DFT results

compound & system & theory & remark & energy change on going from the flat-lying to the heaped or upright form [eV] \\
\hline
a 4-atom Nb cluster on Al(111) & unreacted with the surface & r²SCAN+rVV10 in VASP & this method missed its lab check; rests on an intact structure that is metastable against reacting with the surface & 0.89 \\
Mg_6 cluster on α-cristobalite SiO2(101) (2.4 OSiMe3/nm², 2.4 OH/nm²) & unreacted with the surface & HSE06+D3(BJ)//r²SCAN+rVV10 & the same calculation in r2SCAN+rVV10 missed its lab check; may include a change of the surface itself; an atom lies within the surface; rests on an intact structure that is metastable against reacting with the surface; the flat form isn't level & -0.80 \\
a 6-atom Fe cluster on bare wurtzite ZnO(10-10) & unreacted with the surface & HSE06+D3(BJ)//r²SCAN+rVV10 & the same calculation in r2SCAN+rVV10 missed its lab check; a larger cell may hold a lower, longer shape; rests on an intact structure that is metastable against reacting with the surface; the program warned about an electronic state; the flat form isn't level & 0.15 \\
6-atom Pd cluster on β-Si3N4(10-10) with 4.5 NH2 and 4.5 NH per nm² & unreacted with the surface & r²SCAN+rVV10 & this method missed its lab check; an atom lies within the surface; a lower flat form between the capping groups may have been missed; the flat form isn't level & -0.84 \\